First-principles data

Calculations on the scandium aluminum gallium nitride Sc2Al3GaN6 (P4mm) with SevenNet-0 (machine-learned potential) yield an elastic tensor component C44 of 166.6 GPa.

Calculations on NiTlSbO4 (R-3) with r2SCAN meta-GGA yield a maximum local spin moment of 1.670 μB.

With Stillinger-Weber (force field), we obtain for the mercury zinc telluride Hg2ZnTe3 (Imm2) (under uniaxial strain of -1.5% in the [100] direction) an energy relative to the unstrained structure of 1.125 meV atom⁻¹ and a σ (uniaxial, tension positive) of -0.734 GPa.

Calculations on Fe3PtNi3 (R3m) (+2.4% biaxial strain in the (0001) plane) with DFT (PBE) yield a net magnetic moment μ of 1.50 μB/atom.

With PET-OMAD-S (machine-learned potential), we obtain for C15 MgZn2 (Fd-3m) (under biaxial strain of -1% in the (001) plane) an energy relative to the unstrained structure of 1.035 meV atom⁻¹ and an average in-plane normal stress (+ tensile, − compressive) of -1.050 GPa.

Calculations on the hafnium zirconium titanium oxide HfZr2TiO8 (Pm) (+3.6% [010]/[100] shear strain) with DFT (PBE) yield a calculated Eg (direct) of 2.374 eV.

With DFT (PBEsol), we obtain for GaSbN2 (P3m1) a theoretical density of 5.771 g/cc, a ⟨dNN⟩ of 2.022 Å, a lattice constant a of 3.237 Å, a cell parameter along the c axis of 6.960 Å and an average nearest-neighbor distance at the 4-coordinate Sb site of 2.426 Å.

With r2SCAN meta-GGA, we obtain for AlB2-type scandium diboride a DOS near EF (about ±0.2 eV) of 0.281 states/eV per atom and a mean magnitude of the group velocity on the Fermi surface of 6.316 10⁵ m/s.

Calculations on Ti3IrSi4 (Pm) (+0.5% biaxial strain in the (001) plane) with MACE-MPA-0 (machine-learned potential) yield a volume of 14.3 Å³/atom.

With rev-vdW-DF2, we obtain for Ge2NCl (Pmn21) an E_f of -0.26 eV per atom.

With r2SCAN+rVV10, we obtain for the lutetium gallium aluminum selenide LuGa2AlSe6 (R3) a direction-averaged hole mass mh (harmonic mean) of 0.896 m₀.

With r2SCAN meta-GGA, we obtain for the sodium lanthanum hafnium oxide NaLaHf2O6 (I-42m) (under biaxial strain of +1% in the (110) plane) a direction-averaged hole mass mh (harmonic mean) of 1.242 m₀ and an average in-plane normal stress (+ tensile, − compressive) of 3.754 GPa.